First-principles data

formula & space group & theory & result \\
\hline
RuCoNi2Si8 & P2/m & DFT (PBE) & a 6.750 Å; lattice parameter b 3.837 Å; lattice parameter c 6.750 Å \\
Ga2AlP3 & P3m1 & PET-MAD-S 1.6 (machine-learned potential) & atomic volume 20 Å^3/atom \\